DFT results

Within DFT-HSE06, the complex formed by a magnesium substitutional and an oxygen substitutional (MgC–OC) in cubic diamond (C) (charge 0, spin 1, about Cs symmetry, nucleus: C with 3 C at 1.49 to 1.50 Å and 1 Mg at 2.43 Å, with the most spin) (remark: the ground state is unsure) is found to have an isotropic ¹³C hyperfine coupling constant of 72.6 MHz, a b(¹³C) (where A∥ = a + 2b) of 38.6 MHz, an integrated spin magnetization in the atom's Voronoi volume of 0.658 electrons, a Ns↑ − Ns↓ in the atom's PAW sphere of 0.034 electrons and a site-projected net spin of p character (PAW sphere) of 0.420 electrons. The complex formed by substitutional aluminum on the silicon site and substitutional germanium on the silicon site (AlSi–GeSi) in 4H-SiC (4H polytype, charge 0, spin 1/2, on the hexagonal site of Si and the hexagonal site of Si, about C1 symmetry, nucleus: C with 3 Si at 1.85 to 1.87 Å and 1 Al at 2.01 Å, with the most spin) was studied in DFT-HSE06 (remark: probably depends on the cell's size), where its isotropic ¹³C hyperfine coupling constant equals 15.4 MHz, its b(¹³C) (where A∥ = a + 2b) equals 18.1 MHz, its integrated spin magnetization in the atom's Voronoi volume equals 0.174 electrons, its Ns↑ − Ns↓ in the atom's PAW sphere equals 0.005 electrons and its site-projected net spin of p character (PAW sphere) equals 0.102 electrons.